DFT results

compound & system & method & remark & ¹¹⁵In NMR quadrupolar coupling parameter C_Q [MHz] & η$_{Q}$ \\
\hline
amorphous InZnO_x (In/Zn = 2/1) & In atom (bonded to 5 O; to 4 O without the defect; 2.83 Å from the defect) at interstitial H (charge -1; as a hydroxyl; nearest metals In at 2.6 Å, In at 2.8 Å, In at 2.8 Å, In at 2.8 Å and In at 3.2 Å) & r²SCAN & such values missed their lab check, which had only other elements; a learned potential made the glass; it may ionize in a larger cell; metals trap two of the electrons, and in HSE06 such forms are almost never as stable as charge +1; includes a lasting rearrangement of the glass & -240 & 0.87 \\